Within r²SCAN, AlAu₂AgSr in I-4m2, No. 119 is found to have an interband ε2 (3 eV) of 3.6 and an interband ε2 (5 eV) of 4.4.